Simulation summary

When Cs2CoNiCl6 [P-3m1] is calculated with PBE, the density is 3.506 g/cm³, the mean distance to the nearest neighbour is 2.681 Å, the lattice constant a is 7.398 Å, the lattice constant c is 5.957 Å, the mean distance from Ni to its 6 nearest neighbours is 2.423 Å and the mean distance from Co to its 6 nearest neighbours is 2.445 Å.